1. hydroxyl-covered monoclinic ZrO2(-111) with a bridging OH density of 4.5 × 10¹⁴ cm⁻², surface Zr atom (bonded to 6 O, and to N of the adsorbate; 1.3 Å below the adsorbate-free surface's top heavy atom) beside intact adsorbed (3-aminopropyl)triethoxysilane, adsorbed at a surface density of 0.75 × 10¹⁴ per cm²: r2SCAN ΔSCF on r2SCAN+rVV10 geometries (remark: its lab check passed, but had no case like this; a bond of the surface opens; less sure for a transition metal in a compound) XPS chemical shift of Zr 3d5/2 from the substrate component 0.16 eV, initial-state contribution to the substrate-referenced zirconium 3d5/2 binding-energy shift 0.14 eV, final-state term of ΔE_B(Zr 3d5/2) relative to the substrate peak 0.02 eV
2. β-Si3N4(0001) with 6.0 NH2 and 6.0 NH per nm², Zr atom (in C9H24N3Zr; bonded to 3 N, and to 2 N of the surface) of the adsorbed product of the step N-H* + Zr(NEtMe)4 → N-Zr(NEtMe)3* + HNEtMe, coverage 0.67 per nm²: r2SCAN ΔSCF on r2SCAN+rVV10 geometries (remark: not checked against measurements; the product may have lower forms; less sure for a transition metal in a compound) core-level Zr 3d5/2 binding-energy shift (relative to Zr bonded to 4 N in gaseous Zr(NEtMe)4) -0.86 eV, initial-state part of the Zr 3d5/2 shift (relative to Zr bonded to 4 N in gaseous Zr(NEtMe)4) -0.03 eV, final-state (screening) part of the Zr 3d5/2 shift (relative to Zr bonded to 4 N in gaseous Zr(NEtMe)4) -0.83 eV